First-principles data

Q: What does optB88-vdW//r2SCAN+rVV10 give for tetrakis(tert-butoxo)hafnium adsorbed on a full inhibitor layer of bis(dimethylamino)dimethylsilane (bound by SiMe2(NMe2)2 + H* → SiC4H12N* + C2H7N; 2.1 per nm²), less one molecule per cell, on a-SiO2 with a surface OH coverage of 4.1 per nm² (A = 1.45 nm² per cell) (remark: not checked against measurements; crowded by its periodic images; one patch of a glass that a learned potential made; the reference layer relaxed to a lower form; the slab has a lower form)?
A: The molecular adsorption energy (negative if bound) is -1.53 eV.